Q: What does r2SCAN meta-GGA give for intermetallic Sc2HfAl3 [Imma, #74]?
A: The DOS at EF with SOC is 0.66 per eV per atom and the cohesive energy Ec including the spin-orbit interaction is 4.57 eV atom⁻¹.